At the SevenNet-l3i5 (machine-learned potential) level, Rb<sub>4</sub>I<sub>3</sub>BrF<sub>4</sub> in Amm2, #38 shows an enthalpy of formation of -1.89 eV/atom.

According to HSE, Au substituting for Ag in AgCu2 in Fd-3m (1 in 8) has a density of states N(E) averaged over approximately E<sub>F</sub> ± 0.4 eV of 0.240 states/eV per atom.

At the r2SCAN+SOC level, Pt<sub>2</sub>CuAl in P4/mmm, #123 shows a density of states N(E) averaged over approximately E<sub>F</sub> ± 0.4 eV of 0.214 states/eV per atom.

According to r²SCAN, the neutral Sc vacancy (V<sub>Sc</sub>) (3-fold site) in Sc<sub>4</sub>BiAs<sub>2</sub> in P2<sub>1</sub>/m, #11 (vs. pure elements, 28 atoms/cell) has a ΔE<sub>f</sub> of 2.34 eV.

According to rev-vdW-DF2, Ca<sub>3</sub>LaPd<sub>4</sub> in P4/mmm, #123 has a density of states N(E) averaged over approximately E<sub>F</sub> ± 0.4 eV of 0.387 states/eV per atom.

According to r²SCAN, FeCo<sub>3</sub> in P-3m1, #164 has a density of states N(E) averaged over approximately E<sub>F</sub> ± 0.2 eV of 0.657 states/eV per atom, an electron spin polarization in an energy window around E<sub>F</sub> of -61.85 % and a maximum site-projected spin moment of 2.820 μB.

According to AM05+SOC, Sc<sub>4</sub>ZrTaCo<sub>6</sub> in I4/mmm, #139 has a density of states N(E) averaged over approximately E<sub>F</sub> ± 0.4 eV of 0.793 states/eV per atom, a maximum site-projected spin moment of 0.603 μB and a maximum on-site orbital magnetic moment (absolute value) of 0.035 μB.

At the r2SCAN+rVV10 level, a 2D slab of FeWO<sub>4</sub>Cl in P4/nmm, #129 (1-layer-thick film) (remark: not the ground state) shows a magnetic moment of 0.71 Bohr magnetons per atom.